Simulation summary

[PBEsol on r2SCAN+rVV10 geometries] slab model of the monoclinic Hf0.5Zr0.5O2 (001) surface (P21/c, free-standing, 6 cation layers), interleaved Hf and Zr planes, both faces modified with 1 NH-for-O replacement(s) each per 27 Å² cell (remark: not checked against measurements; sensitive to the arrangement of H): vacuum-level difference ΔE_vac between the two sides (absolute value) = 0.12 eV
[HSE06 on r2SCAN+rVV10 geometries] a free-standing (100) film of 6 cation layers cut from polar orthorhombic (Pca21) ZrO2, polar axis c, with 2 NH3 taken up on each face per 26 Å² cell (remark: not checked against measurements; sensitive to the arrangement of H): vacuum-level difference ΔE_vac between the two sides (absolute value) = 0.00 eV, IP − IP_bare (each from the bulk valence band edge and averaged over both faces) = -3.55 eV
[r2SCAN on r2SCAN+rVV10 geometries] a free-standing (110) film of 8 cation layers cut from polar orthorhombic (Pca21) HfO2, polar axis c, with 4 H2O taken up on each face per 36 Å² cell (remark: not checked against measurements; some molecules are loosely bound and turn easily; sensitive to the arrangement of H): vacuum-level difference ΔE_vac between the two sides (absolute value) = 0.00 eV